First-principles data

zinc-blende GaSb (F-43m), +1.5% biaxial strain in the (110) plane by DFT (LDA) -> energy difference ΔE with respect to the unstrained lattice 4.451 meV/atom, mean in-plane stress (negative in compression) 1.681 GPa
Rb2AgAuTe2 (P-6m2) by DFT-HSE06 -> lowest ω_opt(Γ) (< 0 if imaginary) 29.69 cm^-1